First-principles data

## AgIn3As2Te2 (P-4m2)
r2SCAN+rVV10 results
band centre from the Fermi level (filled shells, As 4s): -11.09 eV
electrons per atom (filled shells, As 4p): 3.7
band centre from the Fermi level (filled shells, As 4p): -3.04 eV
electrons per atom (filled shells, Te 5s): 1.7
band centre from the Fermi level (filled shells, Te 5s): -11.33 eV
electrons per atom (filled shells, Te 5p): 4.5

## Th2OsInPb (P2_1/m)
r²SCAN results
interband ε2 (3 eV): 17
interband ε2 (5 eV): 9.8

## Ca7Mg (I4/mmm)
r²SCAN results
unscreened plasma energy of free electrons: 3.73 eV
least unscreened plasma energy over polarisations: 3.54 eV
lowest plasmon: 4.21 eV
width of clear window above plasmon: 0.00 eV
plasmonic quality −ε1/ε2 at 633 nm: 2.3
sunlight absorbed by an opaque piece: 24 %

## Mn3ZnGa2 (P4/mmm)
r²SCAN results
plasma frequency: 4.39 eV
rms Fermi velocity: 4.75 ×10⁵ m/s
resistivity times mean free path: 13.8 ×10⁻¹⁶ Ω m²
lowest plasma frequency: 3.73 eV
highest plasma frequency: 5.49 eV
resistivity times mean free path along best axis: 9.90 ×10⁻¹⁶ Ω m²